DFT results

| formula | symmetry | functional | calculated VBM–CBM gap [eV] |
|---|---|---|---|
| Al1 La1 Sn1 | P-6m2 | r²SCAN | 0.00 |
| Ni2 Np1 Rb2 S4 | C2/m | r²SCAN | 0.00 |
| Al1 Bi2 Na3 | Ibam | HSE06 | 0.70 |
| Ba1 S5 Y2 Zn1 | I4/mcm | HSE06 | 2.05 |
| Li1 O6 Os1 Yb2 | P21/c | HSE06 | 2.46 |
| Ag3 Ca2 Sn5 | Cmc21 | r²SCAN | 0.00 |
| C10H14N4O2 | Cc | HSE06 | 4.74 |
| Hg1 O6 Se2 Tl2 | R-3m | HSE06 | 3.30 |